First-principles data

Task: estimate the r2SCAN result for SrUO4 (R-3m).
Answer: average Sr Bader charge 1.64 e, average U Bader charge 2.99 e and average O Bader charge -1.16 e

Task: estimate the r²SCAN+U result for BaFe$_4$InO$_7$ (P2$_1$).
Answer: average Ba Bader charge 1.59 e, average Fe Bader charge 1.44 e, average In Bader charge 1.99 e and average O Bader charge -1.34 e

Q: What does r2SCAN give for Ti$_4$Rh$_2$Pd$_3$ (C2/m)?
A: The average Ti Bader charge is 1.41 e, the average Rh Bader charge is -1.24 e and the average Pd Bader charge is -1.05 e.

Task: estimate the r2SCAN result for La$_3$Rh$_2$In$_3$ (C2/m).
Answer: average La Bader charge 1.31 e, average Rh Bader charge -1.17 e and average In Bader charge -0.53 e

Task: estimate the r2SCAN result for Sc$_2$Rh$_3$Ge$_5$ (Cmc2$_1$).
Answer: average Sc Bader charge 1.59 e, average Rh Bader charge -0.97 e and average Ge Bader charge -0.06 e

Q: What does r2SCAN give for Cu$_3$Zn$_4$ (P6$_3$/m)?
A: The average Cu Bader charge is -0.14 e and the average Zn Bader charge is 0.11 e.

Task: estimate the r²SCAN+rVV10 result for AgHg$_3$Cl$_8$ (P$\bar{1}$).
Answer: average Ag Bader charge 0.85 e, average Hg Bader charge 0.92 e and average Cl Bader charge -0.45 e

Task: estimate the r2SCAN result for Sc$_2$RuGaC (P4/mmm).
Answer: average Sc Bader charge 1.59 e, average Ru Bader charge -0.46 e, average Ga Bader charge -1.08 e and average C Bader charge -1.65 e

Q: What does r2SCAN give for Sc$_3$Hf$_4$N$_8$ (C2/m)?
A: The average Sc Bader charge is 1.86 e, the average Hf Bader charge is 2.30 e and the average N Bader charge is -1.85 e.

Q: What does r2SCAN give for Sr$_2$Co$_2$P$_2$N (C2/m)?
A: The average Sr Bader charge is 1.41 e, the average Co Bader charge is 0.39 e, the average P Bader charge is -1.10 e and the average N Bader charge is -1.39 e.

Q: What does r²SCAN+rVV10 give for Na2ZrBr6 (P-31m)?
A: The average Na Bader charge is 0.87 e, the average Zr Bader charge is 2.29 e and the average Br Bader charge is -0.67 e.

Q: What does r2SCAN give for MoPt$_9$In$_2$ (P4/mmm)?
A: The average Mo Bader charge is 1.31 e, the average Pt Bader charge is -0.39 e and the average In Bader charge is 1.11 e.

Q: What does r²SCAN+rVV10 give for La$_4$As$_3$Se (P2/c)?
A: The average La Bader charge is 1.65 e, the average As Bader charge is -1.73 e and the average Se Bader charge is -1.40 e.

Task: estimate the r2SCAN result for YSc$_2$ZrN$_4$ (P2/m).
Answer: average Y Bader charge 1.88 e, average Sc Bader charge 1.84 e, average Zr Bader charge 2.15 e and average N Bader charge -1.93 e

Task: estimate the r2SCAN result for Cu$_3$AsSe$_2$S$_2$ (Fmm2).
Answer: average Cu Bader charge 0.51 e, average As Bader charge 0.76 e, average Se Bader charge -0.47 e and average S Bader charge -0.67 e

Q: What does r2SCAN give for Hf$_4$Co$_2$Al$_5$ (P2/m)?
A: The average Hf Bader charge is 1.23 e, the average Co Bader charge is -1.83 e and the average Al Bader charge is -0.25 e.

Task: estimate the r2SCAN result for Ti$_4$As$_3$ (I$\bar{4}$3d).
Answer: average Ti Bader charge 1.23 e and average As Bader charge -1.64 e

Q: What does r2SCAN give for La2TiO5 (Pnma)?
A: The average La Bader charge is 2.17 e, the average Ti Bader charge is 2.26 e and the average O Bader charge is -1.32 e.

Q: What does r2SCAN give for Ni$_{12}$Al$_3$Sb (P4/mmm)?
A: The average Ni Bader charge is -0.54 e, the average Al Bader charge is 2.02 e and the average Sb Bader charge is 0.37 e.

Q: What does r2SCAN give for CaRuIn4 (Pmma)?
A: The average Ca Bader charge is 1.37 e, the average Ru Bader charge is -0.99 e and the average In Bader charge is -0.09 e.

Task: estimate the r2SCAN result for reidite-type hafnium silicate.
Answer: average Hf Bader charge 2.80 e, average Si Bader charge 3.32 e and average O Bader charge -1.53 e

Task: estimate the r²SCAN+rVV10 result for C$_{14}$H$_{21}$NO$_3$ (P2$_1$).
Answer: average C Bader charge 0.21 e, average H Bader charge 0.10 e, average O Bader charge -1.25 e and average N Bader charge -1.21 e

Task: estimate the r²SCAN+rVV10 result for C$_5$H$_6$O$_7$U (P2$_1$).
Answer: average U Bader charge 3.11 e, average H Bader charge 0.16 e, average C Bader charge 0.78 e and average O Bader charge -1.15 e

Task: estimate the r2SCAN result for Fe$_3$Co (C2/m).
Answer: average Fe Bader charge 0.06 e and average Co Bader charge -0.19 e